DFT results

single-layer CuInP2Se6 with the CuInP2S6 structure, ε_xx = ε_yy = -2%, relaxed from a polar configuration, dipole along +z
functional: PBEsol in Quantum ESPRESSO on VASP's geometries
remark: not checked against measurements; another form is lower than the polar one
out-of-plane 2D polarization (positive upward): 2.84 pC/m